{"formula": "Cu2CdSnSeS3", "sg": "Cm", "case": "(010) surface", "xc": "r2SCAN+rVV10", "ΔE_ads (molecularly adsorbed H2S, this calculation's functional) [eV]": -0.93}